Simulation summary

compound, symmetry, case, method, arithmetic mean of the Voigt and Reuss shear moduli [GPa], Young's modulus E in the Hill approximation [GPa], elastic stiffness c11 [GPa], elastic stiffness c12 [GPa], elastic stiffness c13 [GPa], elastic stiffness c33 [GPa]
CdS₂TeZn₂, "P3m1, no. 156", -, PET-OMAD-S (machine-learned potential), 22.47, 59.82, 93.25, 42.27, 38.87, 105.9
ilmenite-type MgGeO3, R-3, at 8 GPa, PET-OMAD-S (machine-learned potential), 106.3, 272.8, 394.1, 163.5, 121.2, 310.4